According to DFT (PBEsol), Rb4CdAsP in R3m has an elastic Debye temperature of 141.2 K.
At the PET-MAD-S 1.6 (machine-learned potential) level, open-framework Si (Si24) in Cmcm shows an elastic Debye temperature of 565.3 K. As measured, Si (Fd-3m) has a Debye temperature of 649 K (0 K, from elastic constants).
According to DFT (PBEsol), BaPbHf2O6 in Pmm2 has an elastic Debye temperature of 414.3 K.
At the SevenNet-l3i5+D3(BJ) (machine-learned potential) level, In3GaAl2Sb6 in Cm shows an elastic Debye temperature of 174.0 K.
According to WC, SnAl3 in Cmmm has an elastic Debye temperature of 183.8 K.
According to WC, LiPSe2 in C2/m has an elastic Debye temperature of 265.2 K.
At the DFT (r2SCAN) level, AlB2-type YB2 in P6/mmm shows an elastic Debye temperature of 794.4 K.
According to DFT (LDA), bcc Fe has an elastic Debye temperature of 556.4 K. When Fe (Im-3m) is measured, the Debye temperature is 453 K (calorimetric, fitted to heat capacity curve).